Computed values

r2SCAN+rVV10 run on K2NaSb [Fm-3m] finished: density = 2.63 g/cm^3, energy of cohesion = 1.88 eV per atom
optB86b-vdW run on BiPbO2F [P4/nmm, no. 129] finished: density = 8.95 g/cm^3
r2SCAN+rVV10 run on Sr2Ba2P2Te [R-3m, no. 166] finished: density = 4.14 g/cm^3, E_hull (compound itself excluded from the hull) = 4 meV per atom, energy of cohesion = 4.07 eV per atom
r2SCAN+rVV10 run on LuK2RbBr6 [Pc, no. 7] finished: density = 3.89 g/cm^3, E_hull (compound itself excluded from the hull) = 8 meV per atom, energy of cohesion = 3.66 eV per atom